Cs3CuCd2F9 (C2/m, no. 12) was studied in DFT-r2SCAN, where its magnetization M equals 0.00 Bohr magnetons per atom.

YbCr4Al8 (I4/mmm) was studied in DFT-r2SCAN, where its volume scaling exponent of the magnetic moment equals 0.98 and its inverse volume compressibility equals 89.4 GPa.